First-principles data

crystal	symmetry	functional	remark	result
rhombohedral TaLi$_2$PO$_6$	#146	SevenNet-0 (machine-learned potential)	-	arithmetic mean of the Voigt and Reuss shear moduli 110.5 GPa; Hill Young's modulus E$_H$ 273.4 GPa; c$_{11}$ 301.4 GPa; c$_{12}$ 72.77 GPa; c$_{13}$ 123.9 GPa; c$_{33}$ 330.2 GPa
CuPt-ordered GaP$_{0.5}$As$_{0.5}$	-	PET-OMat-S+D3(BJ) (machine-learned potential)	-	arithmetic mean of the Voigt and Reuss shear moduli 44.00 GPa; Hill Young's modulus E$_H$ 110.3 GPa; c$_{11}$ 141.6 GPa; c$_{12}$ 46.00 GPa; c$_{13}$ 36.27 GPa; c$_{33}$ 151.2 GPa
tetragonal WO$_3$	#129	PET-OMAD-S (machine-learned potential)	-	arithmetic mean of the Voigt and Reuss shear moduli 94.45 GPa; Hill Young's modulus E$_H$ 239.7 GPa; c$_{11}$ 332.8 GPa; c$_{12}$ 194.1 GPa; c$_{13}$ 93.27 GPa; c$_{33}$ 212.1 GPa
Mn2FePtNi4	Pmm2	PET-OMat-S (machine-learned potential)	-	arithmetic mean of the Voigt and Reuss shear moduli 74.92 GPa; Hill Young's modulus E$_H$ 188.9 GPa; isotropic Poisson ratio (VRH) 0.261; polycrystalline longitudinal elastic wave velocity v$_l$ 4.746 km s⁻¹; polycrystalline transverse sound velocity 2.699 km s⁻¹; Debye temperature from elastic wave velocities 389.9 K
cubic MgS	#216	DFT (r2SCAN)	-	arithmetic mean of the Voigt and Reuss shear moduli 21.12 GPa; Hill Young's modulus E$_H$ 56.72 GPa; c$_{11}$ 75.24 GPa; c$_{12}$ 52.55 GPa; c$_{44}$ 31.99 GPa
trigonal Sn$_3$CGe$_2$	#156	PET-OMat-S (machine-learned potential)	-	arithmetic mean of the Voigt and Reuss shear moduli 28.16 GPa; Hill Young's modulus E$_H$ 71.77 GPa; c$_{11}$ 88.25 GPa; c$_{12}$ 35.37 GPa; c$_{13}$ 29.17 GPa; c$_{33}$ 115.3 GPa
hexagonal SnKAs	#186	PET-OMat-S (machine-learned potential)	-	arithmetic mean of the Voigt and Reuss shear moduli 14.38 GPa; Hill Young's modulus E$_H$ 35.79 GPa; c$_{11}$ 49.16 GPa; c$_{12}$ 17.30 GPa; c$_{13}$ 12.18 GPa; c$_{33}$ 33.71 GPa
tetragonal TaFeBa$_2$O$_6$	#123	PET-OMat-S (machine-learned potential)	not the ground state	arithmetic mean of the Voigt and Reuss shear moduli 91.60 GPa; Hill Young's modulus E$_H$ 226.3 GPa; c$_{11}$ 291.1 GPa; c$_{12}$ 91.13 GPa; c$_{13}$ 86.88 GPa; c$_{33}$ 194.0 GPa
CdHgS2	P-4m2	Stillinger-Weber (force field)	-	arithmetic mean of the Voigt and Reuss shear moduli 32.34 GPa; Hill Young's modulus E$_H$ 83.16 GPa; c$_{11}$ 110.7 GPa; c$_{12}$ 34.89 GPa; c$_{13}$ 47.77 GPa; c$_{33}$ 99.90 GPa
tetragonal SnSi$_2$Ge$_3$	#119	MACE-MPA-0 (machine-learned potential)	-	arithmetic mean of the Voigt and Reuss shear moduli 28.15 GPa; Hill Young's modulus E$_H$ 73.61 GPa; c$_{11}$ 106.8 GPa; c$_{12}$ 35.68 GPa; c$_{13}$ 50.70 GPa; c$_{33}$ 86.40 GPa
cubic TiAlPbLaO$_6$	#216	DFT-PBEsol	-	arithmetic mean of the Voigt and Reuss shear moduli 110.6 GPa; Hill Young's modulus E$_H$ 279.4 GPa; c$_{11}$ 320.0 GPa; c$_{12}$ 135.6 GPa; c$_{44}$ 124.9 GPa
cubic NbP	#225	SevenNet-l3i5 (machine-learned potential)	-	arithmetic mean of the Voigt and Reuss shear moduli 38.05 GPa; Hill Young's modulus E$_H$ 105.3 GPa; structural energy difference relative to the I41md form 272.3 meV/atom; isotropic Poisson ratio (VRH) 0.384